Calculated properties

Within ωB97X-D3(BJ), gaseous GaH3(CO)⁺ (doublet, cation of: carbonyltrihydridogallium) is found to have a maximum bond angle θ(H-Ga-H) of 141 degrees.